When Ba$_2$AgO$_4$ [I4/mmm, No. 139] is calculated with SevenNet-l3i5 (machine-learned potential) (remark: without LO-TO splitting), the highest-frequency Γ mode without LO–TO splitting is 483 cm^-1.
When Zr$_3$NbGa$_2$C$_2$ [P3m1, No. 156] is calculated with PET-OMAD-S (machine-learned potential) (remark: without LO-TO splitting), the highest-frequency Γ mode without LO–TO splitting is 605 cm^-1.
When In2GaAlSe6 [C2/c] is calculated with GGA-PBEsol (remark: without LO-TO splitting), the highest-frequency Γ mode without LO–TO splitting is 386 cm^-1.
We ran PET-MAD-S 1.6 (machine-learned potential) on HfPt8 [I4/mmm] (remark: without LO-TO splitting) and found that its highest-frequency Γ mode without LO–TO splitting is 168 cm^-1.
We ran rVV10 on Sc2CF2 [P-3m1] (remark: without LO-TO splitting) and found that its highest-frequency Γ mode without LO–TO splitting is 634 cm^-1.
We ran SevenNet-0 (machine-learned potential) on Pd$_4$Ni [I4/mmm, No. 139] (remark: without LO-TO splitting) and found that its highest-frequency Γ mode without LO–TO splitting is 203 cm^-1.
When Zr$_2$TiVN$_4$ [R3m, No. 160] is calculated with GGA-PBEsol (remark: without LO-TO splitting), the highest-frequency Γ mode without LO–TO splitting is 574 cm^-1.
When Au$_7$Ag$_6$ [R$\bar{3}$m, No. 166] is calculated with GGA-PBEsol (remark: without LO-TO splitting), the highest-frequency Γ mode without LO–TO splitting is 223 cm^-1.
When Rb$_2$KRhCl$_6$ [P$\bar{3}$m1, No. 164] is calculated with GGA-PBEsol (remark: without LO-TO splitting), the highest-frequency Γ mode without LO–TO splitting is 320 cm^-1.
When Co$_5$Pt$_4$ [I4/mmm, No. 139] is calculated with MEAM (force field) (remark: without LO-TO splitting), the highest-frequency Γ mode without LO–TO splitting is 221 cm^-1.
When Sn2Te5 [C2/m] is calculated with SevenNet-l3i5 (machine-learned potential) (remark: without LO-TO splitting), the highest-frequency Γ mode without LO–TO splitting is 162 cm^-1.
When Y$_5$AuSe$_4$ [I4/m, No. 87] is calculated with GGA-PBEsol (remark: without LO-TO splitting), the highest-frequency Γ mode without LO–TO splitting is 202 cm^-1.
We ran PET-OMat-S (machine-learned potential) on Co$_2$Pt$_3$Ni [P$\bar{3}$m1, No. 164] (remark: without LO-TO splitting) and found that its highest-frequency Γ mode without LO–TO splitting is 255 cm^-1.
We ran SevenNet-l3i5 (machine-learned potential) on BaAgSn [P4/nmm] (remark: without LO-TO splitting) and found that its highest-frequency Γ mode without LO–TO splitting is 106 cm^-1.
We ran GGA-PBEsol on Zr2NbSi2 [P4/mbm] (remark: without LO-TO splitting) and found that its highest-frequency Γ mode without LO–TO splitting is 442 cm^-1.
When MgSnGe$_2$O$_6$ [R3, No. 146] is calculated with vdW-DF2 (remark: without LO-TO splitting), the highest-frequency Γ mode without LO–TO splitting is 578 cm^-1.
We ran rVV10 on TaWS4 [Pmmn] (remark: without LO-TO splitting) and found that its highest-frequency Γ mode without LO–TO splitting is 387 cm^-1.
When La$_3$RhAg$_2$In$_3$ [P$\bar{6}$2m, No. 189] is calculated with PET-OMAD-S (machine-learned potential) (remark: without LO-TO splitting), the highest-frequency Γ mode without LO–TO splitting is 159 cm^-1.
When Zr$_2$Zn$_3$ [P4/mbm, No. 127] is calculated with GGA-PBEsol (remark: without LO-TO splitting), the highest-frequency Γ mode without LO–TO splitting is 252 cm^-1.
When Mo2RuCu [P4mm] is calculated with GGA-PBEsol (remark: without LO-TO splitting), the highest-frequency Γ mode without LO–TO splitting is 231 cm^-1.
When MgLu$_2$TiO$_6$ [R$\bar{3}$, No. 148] is calculated with MACE-MPA-0 (machine-learned potential) (remark: without LO-TO splitting), the highest-frequency Γ mode without LO–TO splitting is 674 cm^-1.
We ran EAM (force field) on CoPd$_2$ [Immm, No. 71] (remark: without LO-TO splitting) and found that its highest-frequency Γ mode without LO–TO splitting is 222 cm^-1.
We ran PET-MAD-S 1.6 (machine-learned potential) on ScTi$_4$Rh$_5$ [P4/mmm, No. 123] (remark: without LO-TO splitting) and found that its highest-frequency Γ mode without LO–TO splitting is 275 cm^-1.
When TaW$_4$Mo$_4$ [I4/mmm, No. 139] is calculated with GGA-PBEsol (remark: without LO-TO splitting), the highest-frequency Γ mode without LO–TO splitting is 276 cm^-1.
When In2HfCl2Br4 [C2/m] is calculated with MACE-MPA-0 (machine-learned potential) (remark: without LO-TO splitting), the highest-frequency Γ mode without LO–TO splitting is 283 cm^-1.
We ran PET-OMat-S (machine-learned potential) on Cs$_2$AgCl$_7$ [I4/mmm, No. 139] (remark: without LO-TO splitting) and found that its highest-frequency Γ mode without LO–TO splitting is 337 cm^-1.
When K$_2$MgGeS$_4$ [C2, No. 5] is calculated with GGA-PBEsol (remark: without LO-TO splitting), the highest-frequency Γ mode without LO–TO splitting is 393 cm^-1.
We ran rVV10 on ScSiSe$_3$ [R$\bar{3}$, No. 148] (remark: without LO-TO splitting) and found that its highest-frequency Γ mode without LO–TO splitting is 538 cm^-1.
When Pt$_4$In [Imma, No. 74] is calculated with GGA-PBEsol (remark: without LO-TO splitting), the highest-frequency Γ mode without LO–TO splitting is 199 cm^-1.
We ran PET-OMat-S (machine-learned potential) on NaFeH$_3$ [P6$_3$/mmc, No. 194] (remark: without LO-TO splitting) and found that its highest-frequency Γ mode without LO–TO splitting is 1423 cm^-1.
When MoReS$_4$ [Pm, No. 6] is calculated with rVV10 (remark: without LO-TO splitting), the highest-frequency Γ mode without LO–TO splitting is 422 cm^-1.
We ran MACE-MPA-0 (machine-learned potential) on Ba$_3$Pd$_2$Ge$_4$ [C2/m, No. 12] (remark: without LO-TO splitting) and found that its highest-frequency Γ mode without LO–TO splitting is 181 cm^-1.